Computed values

Task: estimate the HISS result for N_O in a-InGaZnO$_{4}$ (cooling rate 3 K/ps) (nearest neighbors of the original O atom: Ga (1.88 Å), Zn (2.02 Å), Zn (2.10 Å), In (2.29 Å)) (remark: a learned potential made the glass; not checked against measurements, and a related check on crystals missed; one site in one model).
Answer: V_O filling energy per ½N$_{2}$ (charge 0 vacant, -1 occupied, ε$_{F}$ at the CBM, negative if energy is released) -0.83 eV and V_O filling energy per ½N$_{2}$ (charge +2 vacant, -1 occupied, ε$_{F}$ at the CBM, negative if energy is released) -1.03 eV